First-principles data

According to vdW-DF-cx, ordered Cu2Si0.5Ge0.5O4 (I-4m2) has a volume of 10.5 Å³ per atom.

At the HSE06 level, a neutral Fe vacancy in FeBr3 (R-3) (under -2.4% of biaxial strain in the (0001) plane, 32-atom cell) (remark: doubtful) shows a net spin moment of the cell of 2 μB and a largest spin moment on one atom of 3.959 μB.

At the HSE06@PBE level, the (110) surface of pyrite-type ZnSe2 (Pa-3) (4.4 Å film) shows a calculated band gap of 1.93 eV.

According to PBEsol, YScV2Si4S4 (I4mm) has an energy of formation of -0.94 eV per atom.

According to SevenNet-l3i5 (machine-learned potential), ordered Al1.5In0.5O3 (R3) has an energy of formation of -2.60 eV per atom.

According to PBE, a neutral Ta vacancy defect (Vac_Ta) (site 2 of 4) in Ta4C3 (R3m) (28-atom supercell, C-rich conditions) has a defect formation energy of 3.34 eV.

At the LDA level, ordered Ga0.25Al0.75N(010) (Cm) (6.3 Å thick layer) (remark: doubtful: it includes the strain energy of another functional's geometry) shows a surface energy of 2.37 J/m².

According to r²SCAN, CoNiAs2(11-20) (P-3m1) (3.6 Å thick layer) has a density of states within about 0.2 eV of the Fermi level of 0.468 states/eV per atom.